PdPt6Sb (Fm-3m) / r²SCAN / bulk modulus: 230 GPa
Li2Fe2W3O12 (Pbcn) / r²SCAN / bulk modulus: 64 GPa
LaHg2 (P6/mmm) / r2SCAN+D4 / bulk modulus: 59 GPa
CrTi2O6 (P-31m) / PBEsol / bulk modulus: 233 GPa
CdP4 (P21/c) / r2SCAN+rVV10 / bulk modulus: 68 GPa
A15 Cr3Ru / PBEsol / bulk modulus: 290 GPa
Nd5Sb4Te (I4/m) / r2SCAN+rVV10 / bulk modulus: 63 GPa
Zn7Ni8SnO16 (R-3m) / r2SCAN+U / bulk modulus: 190 GPa
HfSnO4 (P2/c) / r2SCAN+rVV10 / bulk modulus: 199 GPa
ScNiSn (P-62m) / r2SCAN+rVV10 / bulk modulus: 119 GPa
La2ZnNiO6 (R-3) / r²SCAN / bulk modulus: 175 GPa
Sr7Os4O19 (C2/m) / r²SCAN / bulk modulus: 114 GPa